{"compound": "BaMg2BiAs", "space_group": "C2/m", "method": "DFT-PBEsol", "mean separation ⟨d⟩ between bismuth and its 4 closest neighbors [Å]": 2.920, "mean separation ⟨d⟩ between arsenic and its 4 closest neighbors [Å]": 2.744}